At the GGA-PBEsol level, Ga2Al10AsP7Sb4 [Cm] shows a mean atomic volume of 23.3 Å³ per atom.
According to GGA-PBEsol, tetragonal La₃Co₂Si₂N₃ [I4/mmm] has a mean atomic volume of 15.4 Å³ per atom.
According to r2SCAN meta-GGA, orthorhombic Mo₂WPt₆CuNi₂ [Cmmm] has a mean atomic volume of 14.2 Å³ per atom.
At the PET-OMAD-S (machine-learned potential) level, trigonal Ta₄W₅ [P-3m1] shows a mean atomic volume of 16.5 Å³ per atom.
At the GGA-PBEsol level, monoclinic Ba₂Pd₂LiAgZn₂ [Pm] shows a mean atomic volume of 23.7 Å³ per atom.
According to r2SCAN meta-GGA, trigonal ordered In₀.₇₅Al₀.₂₅As [P3m1] has a mean atomic volume of 27.0 Å³ per atom.
According to r2SCAN meta-GGA, LiAg3Cd2Ge2Se6Te2 [P1] has a mean atomic volume of 27.3 Å³ per atom.
At the MACE-MPA-0 (machine-learned potential) level, monoclinic KScSeS [C2/m] shows a mean atomic volume of 24.9 Å³ per atom.
According to r2SCAN meta-GGA, La2CrGa6 [Fm-3m] (remark: not the ground state) has a mean atomic volume of 20.7 Å³ per atom.
According to GGA-PBEsol, SrPdGa2 [R-3m] has a mean atomic volume of 22.1 Å³ per atom.
At the r2SCAN meta-GGA level, monoclinic AuZn₅ [P2₁/m] shows a mean atomic volume of 14.9 Å³ per atom.
At the PET-OMAD-S (machine-learned potential) level, trigonal LaGaN₂ [P3₁21] shows a mean atomic volume of 15.0 Å³ per atom.
According to HSE06 hybrid DFT, ZnSiSbAs [I212121] has a mean atomic volume of 24.5 Å³ per atom.
At the GGA-PBEsol level, monoclinic ordered AgGa₂AsSe₁.₅S₀.₅ [C2] shows a mean atomic volume of 23.2 Å³ per atom.
At the PET-MAD-S 1.6 (machine-learned potential) level, rhombohedral ordered Ba₀.₅Sr₀.₅Te [R3m] shows a mean atomic volume of 40.6 Å³ per atom.
According to GGA-PBEsol, orthorhombic ScHfZrAl₃ [Imm2] has a mean atomic volume of 18.6 Å³ per atom.